DFT results

[r2SCAN] Pd2 Si4 Ti1 Zr1 in Pm, +2% biaxial strain in the (100) plane, other dimensions held: near-Fermi-level density of states (DOS, window half-width ≈ 0.2 eV) = 0.272 states/eV per atom, E_strained − E_unstrained = 10.73 meV atom⁻¹, average in-plane stress (tensile positive) = 5.317 GPa
[PBE] Mo1 S4 W1, sheet, +6% biaxial strain in its plane (remark: without LO-TO splitting): highest-frequency Γ mode without LO–TO splitting = 411 cm⁻¹
[PET-OMAD-S (machine-learned potential)] C2 Ta1 Ti1 in P2/m, +1.5% uniaxial strain along [001]: volume per atom = 10.5 Å³/atom
[r2SCAN] Ca1 O3 W1 in Pm-3m: VRH Poisson's ratio = 0.381, aggregate compressional wave velocity VP = 6.300 km/s, speed of sound (shear waves, polycrystal) = 2.766 km/s, θD from the mean sound velocity = 402.5 K
[vdW-DF2] cadmium titanate in R3c: heat of formation = -2.55 eV atom⁻¹; vs observed: CdTiO3 (phase not stated): formation enthalpy = -1231.8 kJ/mol (298 K)
[vdW-DF2] Nb3 Se7 Te1 W1 in P3m1, +1.5% biaxial strain in the (0001) plane (remark: doubtful): near-Fermi-level density of states (DOS, window half-width ≈ 0.4 eV) = 0.594 states/eV per atom
[rev-vdW-DF2] C4 Nb1 Zr7 in R3m, on the lattice of Ti7NbC4: near-Fermi-level density of states (DOS, window half-width ≈ 0.4 eV) = 0.505 states/eV per atom
[PBEsol] Hg3 S1 Se1 Te1 in P3m1: heat of formation = -0.16 eV atom⁻¹